compound	symmetry	case	functional	remark	result
w-AlN	-	complex formed by Ge replacing Al and a N vacancy defect, net charge 0 e	DFT-r2SCAN	such values missed their lab check, which had only other elements	initial-state contribution to the Al 2p XPS binding-energy shift from the pristine crystal, averaged over 2 atoms 2.3 Å from the defect centre 0.43 eV; Al 2p binding energy shift relative to defect-free bulk in the initial-state approximation (single atom 2.4 Å from the defect centre) 0.41 eV; initial-state contribution to the Al 2p XPS binding-energy shift from the pristine crystal, averaged over 2 atoms 3.2 Å from the defect centre 0.07 eV; Al 2p binding energy shift relative to defect-free bulk in the initial-state approximation (single atom 4.0 Å from the defect centre) -0.02 eV
α-Al₂O₃	R3̄c	complex formed by Hf replacing Al and interstitial H, net charge 0 e	DFT-r2SCAN	such values missed their lab check, which had only other elements	Al 2p binding energy shift relative to defect-free bulk in the initial-state approximation (single atom 2.6 Å from the defect centre) 0.25 eV; Al 2p binding energy shift relative to defect-free bulk in the initial-state approximation (single atom 2.9 Å from the defect centre) 0.08 eV; initial-state contribution to the Al 2p XPS binding-energy shift from the pristine crystal, averaged over 3 atoms 3.0 Å from the defect centre 0.09 eV; Al 2p binding energy shift relative to defect-free bulk in the initial-state approximation (single atom 3.7 Å from the defect centre) 0.16 eV